Simulation summary

Crystal & System & Functional & Remark & Result \\
\hline
reaction Rh(C2H4)2(acac)* → Rh(CH3C(O)CHC(CH2)O)(C2H4)2* + H* on Rh(111) precovered with 15.9 Si per nm² & 1.57 nm² cell, acac: acetylacetonate & harmonic transition-state theory on optB88-vdW//rev-vdW-DF2 & the same calculation in rev-vdW-DF2 missed its lab check on clean surfaces' barriers & log10(k$_{f}$/s⁻¹) at 200 °C -5.2; log10(k$_{f}$/s⁻¹) at 300 °C -2.2; log10(k$_{f}$/s⁻¹) at 400 °C 0.0; lg(k$_{rev}$/s⁻¹) at 300 °C, site-normalised, unit coverages -7.1; common logarithm of the reaction probability per molecule striking the surface from the gas at 300 °C -10.4 \\
*CHCCCHCO → *CHCCCHC + *O over Ir(100) & - & harmonic transition-state theory on r2SCAN+rVV10//rev-vdW-DF2 & the same calculation in rev-vdW-DF2 missed its lab check on barriers & log10(k$_{f}$/s⁻¹) at 200 °C 2.4; log10(k$_{f}$/s⁻¹) at 300 °C 4.1; log10(k$_{f}$/s⁻¹) at 400 °C 5.3; lg(k$_{rev}$/s⁻¹) at 300 °C, site-normalised, unit coverages 6.2 \\